Calculated properties

With MACE-MPA-0 (machine-learned potential), we obtain for RbZnP (P-6m2) an E_form of -0.43 eV per atom.

Calculations on InGa3Al2P6 (C2) with PBEsol yield an E_form of -0.42 eV per atom.

With PBEsol, we obtain for Ca2Au6Sb (P-3m1) an E_form of -0.51 eV per atom.

With PET-OMat-S (machine-learned potential), we obtain for La4YCu5 (P4/mmm) an E_form of -0.15 eV per atom.

With HSE06, we obtain for BaIrGa2 (P63/mmc) (remark: doubtful: it includes the strain energy of another functional's geometry) an E_form of -0.57 eV per atom.

With MS0, we obtain for Sn3TeO4Br2 (Amm2) (remark: doubtful: it includes the strain energy of another functional's geometry) an E_form of -1.11 eV per atom.

With TPSS, we obtain for Ba2CaTaO6 (C2/m) (remark: doubtful: it includes the strain energy of another functional's geometry) an E_form of -2.85 eV per atom.

Calculations on CuSn2 (Fm-3m) with PET-OMat-S (machine-learned potential) yield an E_form of 0.00 eV per atom.

Calculations on AuCu4 (I4/m) with PBEsol yield an E_form of -0.02 eV per atom.

With LAK, we obtain for YScNb2O8 (I-4) (remark: doubtful: it includes the strain energy of another functional's geometry) an E_form of -3.51 eV per atom.

With PET-OMat-S (machine-learned potential), we obtain for Fe2Rh2Pt5 (Fmmm) an E_form of -0.16 eV per atom.

With MACE-MPA-0+D3(BJ) (machine-learned potential), we obtain for Mg4AlGa3S10 (Cm) an E_form of -1.20 eV per atom.

With SCAN+rVV10, we obtain for HfMoSi (Pnma) (remark: doubtful: it includes the strain energy of another functional's geometry) an E_form of -0.71 eV per atom.

Calculations on CuHg2GaS4 (I-4) with SevenNet-0 (machine-learned potential) yield an E_form of -0.36 eV per atom.

With SCAN+rVV10, we obtain for Bi2Se3O10 (C2/c) (remark: doubtful: it includes the strain energy of another functional's geometry) an E_form of -1.05 eV per atom.

Calculations on ordered In0.5GaAl0.5Se3 (C2/c) with PBEsol yield an E_form of -0.56 eV per atom.

With r2SCAN, we obtain for Ba3CaRu2O9 (P63/mmc) (remark: not the ground state; doubtful: it includes the strain energy of another functional's geometry) an E_form of -2.39 eV per atom.

With r2SCAN, we obtain for Fr2As3 (Fmmm) an E_form of -0.54 eV per atom.

Calculations on a free-standing 2D crystal of TaPtTe5 (Cmcm) (1L) with PET-MAD-S 1.6 (machine-learned potential) (remark: doubtful: it includes the strain energy of another functional's geometry) yield an E_form of -0.38 eV per atom.

Calculations on ordered PbSi0.5Ge3.5 (Imm2) with PBEsol yield an E_form of 0.16 eV per atom.

Calculations on Ti6As2O (C2/m) with HSE06 (remark: doubtful: it includes the strain energy of another functional's geometry) yield an E_form of -1.24 eV per atom.

With SG4, we obtain for Sr12AgPt3 (R-3) (remark: doubtful: it includes the strain energy of another functional's geometry) an E_form of -0.32 eV per atom.

Calculations on Li2ScSbS4 (P2/m) with TM yield an E_form of -1.32 eV per atom.

With r2SCAN, we obtain for MnPt4Fe5 (P4/m) (remark: doubtful: it includes the strain energy of another functional's geometry) an E_form of -0.28 eV per atom.

Calculations on RhAl3S6 (R-3) with SevenNet-l3i5+D3(BJ) (machine-learned potential) yield an E_form of -0.98 eV per atom.

Calculations on Al2InSb3 (Cmc21) with LDA (remark: doubtful: it includes the strain energy of another functional's geometry) yield an E_form of -0.12 eV per atom.

With HSE06, we obtain for CrZrTaC3 (Imm2) (remark: doubtful: it includes the strain energy of another functional's geometry) an E_form of -0.49 eV per atom.

With PBEsol, we obtain for ordered Mg0.2Zn0.8S0.8Te0.2 (R3m) an E_form of -0.81 eV per atom.

With SevenNet-0 (machine-learned potential), we obtain for Nb2BAs (P63/mmc) an E_form of -0.74 eV per atom.

Calculations on BaSr2LaIn4 (I4/mmm) with WC (remark: doubtful: it includes the strain energy of another functional's geometry) yield an E_form of -0.52 eV per atom.

With r2SCAN, we obtain for Ti5Mo (P-1) an E_form of -0.03 eV per atom.

With rVV10, we obtain for Nb2WSe6 (C2/m) an E_form of -0.62 eV per atom.